We ran PBEsol on In_3 on θ-TaN(0001) terminated by 1 ML NH at the next N sites (best structure from the search, no reaction with the substrate) (remark: the same calculation in r2SCAN+rVV10 missed its lab check; an idealized termination) and found that its binding energy per atom relative to isolated adatoms (positive = bound) is -0.17 eV, its reaction energy for cluster(N) → cluster(N−1) + isolated adatom, all adsorbed is -0.27 eV and its mean adsorption energy per atom relative to free atoms (positive = exothermic) is 1.84 eV.

We ran rev-vdW-DF2 on 4-atom Mn cluster on a free-standing MoS2 monolayer with 1/16 of the top-layer S atoms removed (best structure from the search, no reaction with the substrate) (remark: the same calculation in r2SCAN+rVV10 missed its lab check; each separated part has a vacancy of its own) and found that its binding energy per atom relative to isolated adatoms (positive = bound) is -0.81 eV and its fragmentation energy into adsorbed clusters of 2 and 2 atoms is 0.29 eV.

We ran r²SCAN+rVV10 on the Au_5 cluster on a 1T-SnS2 monolayer (best structure from the search, no reaction with the substrate) (remark: this method missed its lab check; rests on an intact structure that is metastable against reacting with the surface) and found that its binding energy per atom relative to isolated adatoms (positive = bound) is 0.99 eV and its reaction energy for cluster(N) → cluster(N−1) + isolated adatom, all adsorbed is 1.63 eV.

We ran rev-vdW-DF2 on Au_2 cluster on the clean InP(110) surface (best structure from the search, no reaction with the substrate) (remark: the same calculation in r2SCAN+rVV10 missed its lab check; a cluster changed between flat and heaped in this method) and found that its binding energy per atom relative to isolated adatoms (positive = bound) is 0.49 eV, its reaction energy for cluster(N) → cluster(N−1) + isolated adatom, all adsorbed is 0.97 eV, its formation energy per atom with respect to bulk metal is 0.52 eV and its mean adsorption energy per atom relative to free atoms (positive = exothermic) is 2.85 eV.

When Mg_6 cluster on the clean MgO(100) surface (best structure from the search, no reaction with the substrate) is calculated with HSE06+D3(BJ)//r²SCAN+rVV10 (remark: the same calculation in r2SCAN+rVV10 missed its lab check; a larger cell may hold a lower, longer shape), the binding energy per atom relative to isolated adatoms (positive = bound) is 0.36 eV, the mean adsorption energy per atom relative to free atoms (positive = exothermic) is 0.98 eV and the fragmentation energy into adsorbed clusters of 4 and 2 atoms is 1.24 eV.

When the Mn_3 cluster on a 1T-HfS2 monolayer (best structure from the search, no reaction with the substrate) is calculated with r²SCAN+rVV10 (remark: this method missed its lab check; its magnetic state differs between methods; the flat form isn't level), the binding energy per atom relative to isolated adatoms (positive = bound) is -0.26 eV, the reaction energy for cluster(N) → cluster(N−1) + isolated adatom, all adsorbed is -0.19 eV and the mean adsorption energy per atom relative to free atoms (positive = exothermic) is 2.14 eV.

When a 5-atom Re cluster on bare GaN(10-10) (lowest form found, unreacted with the surface) is calculated with r²SCAN+rVV10 (remark: this method missed its lab check; a larger cell may hold a lower, longer shape; rests on an intact structure that is metastable against reacting with the surface), the binding energy per atom relative to isolated adatoms (positive = bound) is 2.01 eV, the reaction energy for cluster(N) → cluster(N−1) + isolated adatom, all adsorbed is 2.82 eV and the fragmentation energy into adsorbed clusters of 3 and 2 atoms is 3.09 eV.

We ran r²SCAN+rVV10 on In5 cluster on Rh(111) (best structure from the search, no reaction with the substrate) (remark: this method missed its lab check; the program warned about an electronic state; the slab's magnetism may be an artefact) and found that its binding energy per atom relative to isolated adatoms (positive = bound) is 0.10 eV, its reaction energy for cluster(N) → cluster(N−1) + isolated adatom, all adsorbed is 0.17 eV, its mean adsorption energy per atom relative to free atoms (positive = exothermic) is 3.83 eV and its fragmentation energy into adsorbed clusters of 3 and 2 atoms is 0.28 eV.

We ran RPBE on Mn_4 on clean β-Mo2N(001) (best structure from the search, no reaction with the substrate) (remark: the same calculation in r2SCAN+rVV10 missed its lab check) and found that its binding energy per atom relative to isolated adatoms (positive = bound) is 0.32 eV, its mean adsorption energy per atom relative to free atoms (positive = exothermic) is 2.59 eV and its fragmentation energy into adsorbed clusters of 2 and 2 atoms is 0.92 eV.

When Zn3 cluster on Al(111) (best structure from the search, no reaction with the substrate) is calculated with PBEsol (remark: the same calculation in r2SCAN+rVV10 missed its lab check), the binding energy per atom relative to isolated adatoms (positive = bound) is 0.26 eV, the reaction energy for cluster(N) → cluster(N−1) + isolated adatom, all adsorbed is 0.48 eV, the formation energy per atom with respect to bulk metal is 0.36 eV and the mean adsorption energy per atom relative to free atoms (positive = exothermic) is 1.22 eV.

We ran r²SCAN+rVV10 on Cu_2/Ge(100)-p(2×2), clean, asymmetric dimers (best structure from the search, no reaction with the substrate) (remark: this method missed its lab check; an atom lies within the surface; the lowest form lies wholly beneath the top layer) and found that its binding energy per atom relative to isolated adatoms (positive = bound) is -0.01 eV and its reaction energy for cluster(N) → cluster(N−1) + isolated adatom, all adsorbed is -0.03 eV.

We ran r²SCAN+rVV10 on a 5-atom Co cluster on TiN(111), with a full layer of NH in the places of the next N (lowest form found, unreacted with the surface) (remark: this method missed its lab check; the intact adatom is only metastable; rests on an intact structure that is metastable against reacting with the surface; an idealized termination) and found that its binding energy per atom relative to isolated adatoms (positive = bound) is 0.00 eV and its reaction energy for cluster(N) → cluster(N−1) + isolated adatom, all adsorbed is -0.80 eV.

When Sn_4 cluster on the clean TaC(100) surface (best structure from the search, no reaction with the substrate) is calculated with RPBE (remark: the same calculation in r2SCAN+rVV10 missed its lab check), the binding energy per atom relative to isolated adatoms (positive = bound) is 0.04 eV, the reaction energy for cluster(N) → cluster(N−1) + isolated adatom, all adsorbed is 0.00 eV, the mean adsorption energy per atom relative to free atoms (positive = exothermic) is 2.90 eV and the fragmentation energy into adsorbed clusters of 2 and 2 atoms is -0.11 eV.

When a 2-atom Re cluster adsorbed on Si(111) whose top Si atoms each carry one CH3 (best structure from the search, no reaction with the substrate) is calculated with r²SCAN+rVV10 (remark: this method missed its lab check; rests on an intact structure that is metastable against reacting with the surface), the binding energy per atom relative to isolated adatoms (positive = bound) is 1.65 eV, the reaction energy for cluster(N) → cluster(N−1) + isolated adatom, all adsorbed is 3.29 eV, the formation energy per atom with respect to bulk metal is 6.15 eV and the mean adsorption energy per atom relative to free atoms (positive = exothermic) is 1.81 eV.

We ran rev-vdW-DF2 on Al_2 on hydroxylated monoclinic HfO2(-111) (2.3 terminal, 2.3 bridging OH per nm²) (best structure from the search, no reaction with the substrate) (remark: the same calculation in r2SCAN+rVV10 missed its lab check; rests on an intact structure that is metastable against reacting with the surface) and found that its binding energy per atom relative to isolated adatoms (positive = bound) is -0.02 eV, its reaction energy for cluster(N) → cluster(N−1) + isolated adatom, all adsorbed is -0.04 eV, its formation energy per atom with respect to bulk metal is 1.23 eV and its mean adsorption energy per atom relative to free atoms (positive = exothermic) is 2.12 eV.

When a 2-atom Co nanocluster on the clean surface of hexagonal La2O3, (0001) orientation (best structure from the search, no reaction with the substrate) is calculated with r²SCAN+rVV10 (remark: this method missed its lab check), the binding energy per atom relative to isolated adatoms (positive = bound) is 0.67 eV, the reaction energy for cluster(N) → cluster(N−1) + isolated adatom, all adsorbed is 1.35 eV and the mean adsorption energy per atom relative to free atoms (positive = exothermic) is 2.44 eV.

We ran r²SCAN+rVV10 on Zn6 cluster on Cu(100) (best structure from the search, no reaction with the substrate) (remark: this method missed its lab check; a larger cell may hold a lower, longer shape) and found that its binding energy per atom relative to isolated adatoms (positive = bound) is 0.15 eV, its reaction energy for cluster(N) → cluster(N−1) + isolated adatom, all adsorbed is 0.22 eV, its formation energy per atom with respect to bulk metal is -0.19 eV, its mean adsorption energy per atom relative to free atoms (positive = exothermic) is 1.87 eV, its fragmentation energy into adsorbed clusters of 4 and 2 atoms is 0.26 eV and its fragmentation energy into adsorbed clusters of 3 and 3 atoms is 0.22 eV.

We ran HSE06+D3(BJ)//r²SCAN+rVV10 on In_4 on single-layer MoSe2 (best structure from the search, no reaction with the substrate) (remark: the same calculation in r2SCAN+rVV10 missed its lab check) and found that its binding energy per atom relative to isolated adatoms (positive = bound) is 0.34 eV, its mean adsorption energy per atom relative to free atoms (positive = exothermic) is 1.86 eV and its fragmentation energy into adsorbed clusters of 2 and 2 atoms is 1.24 eV.

When Bi_3 on the Ru(0001) surface with θ_H = 1 ML in fcc hollows (best structure from the search, no reaction with the substrate) is calculated with RPBE (remark: the same calculation in r2SCAN+rVV10 missed its lab check; includes the adatoms' reaction with the surface's H), the binding energy per atom relative to isolated adatoms (positive = bound) is -0.11 eV and the reaction energy for cluster(N) → cluster(N−1) + isolated adatom, all adsorbed is -0.20 eV.

When Nb_6/CoSi2(111) (bare, Si-Co-Si-terminated) (best structure from the search, no reaction with the substrate) is calculated with RPBE (remark: the same calculation in r2SCAN+rVV10 missed its lab check; a larger cell may hold a lower, longer shape), the binding energy per atom relative to isolated adatoms (positive = bound) is -0.84 eV, the formation energy per atom with respect to bulk metal is 0.39 eV and the mean adsorption energy per atom relative to free atoms (positive = exothermic) is 5.99 eV.

When Sb_4 cluster on the clean GaAs(110) surface (best structure from the search, no reaction with the substrate) is calculated with rev-vdW-DF2 (remark: the same calculation in r2SCAN+rVV10 missed its lab check), the binding energy per atom relative to isolated adatoms (positive = bound) is 0.82 eV, the reaction energy for cluster(N) → cluster(N−1) + isolated adatom, all adsorbed is 1.73 eV, the mean adsorption energy per atom relative to free atoms (positive = exothermic) is 2.92 eV and the fragmentation energy into adsorbed clusters of 2 and 2 atoms is 1.71 eV.

When Bi_5 on clean β-Si3N4(0001) (best structure from the search, no reaction with the substrate) is calculated with rev-vdW-DF2 (remark: the same calculation in r2SCAN+rVV10 missed its lab check; the surface is metastable, as it has a lower form), the binding energy per atom relative to isolated adatoms (positive = bound) is 0.62 eV, the reaction energy for cluster(N) → cluster(N−1) + isolated adatom, all adsorbed is 0.10 eV, the mean adsorption energy per atom relative to free atoms (positive = exothermic) is 3.67 eV and the fragmentation energy into adsorbed clusters of 3 and 2 atoms is -0.16 eV.

When Fe_2 cluster on the clean AlN(10-10) surface (best structure from the search, no reaction with the substrate) is calculated with rev-vdW-DF2 (remark: the same calculation in r2SCAN+rVV10 missed its lab check), the binding energy per atom relative to isolated adatoms (positive = bound) is 0.76 eV, the reaction energy for cluster(N) → cluster(N−1) + isolated adatom, all adsorbed is 1.52 eV, the formation energy per atom with respect to bulk metal is 1.73 eV and the mean adsorption energy per atom relative to free atoms (positive = exothermic) is 3.30 eV.

We ran PBEsol on Al_2 on W(110)-(2×1)-O (0.5 ML, threefold hollow sites) (putative global minimum, including any reaction with the surface) (remark: the same calculation in r2SCAN+rVV10 missed its lab check; it reacts with the surface, and a lower structure may well be missing) and found that its binding energy per atom relative to isolated adatoms (positive = bound) is 0.54 eV, its formation energy per atom with respect to bulk metal is -0.13 eV and its mean adsorption energy per atom relative to free atoms (positive = exothermic) is 3.94 eV.